{"compound": "Ba4HfO6", "space_group": "R-3c", "method": "HSE", "theoretical minimum direct band gap [eV]": 4.51, "theoretical electronic band gap E_g with SOC included [eV]": 4.50}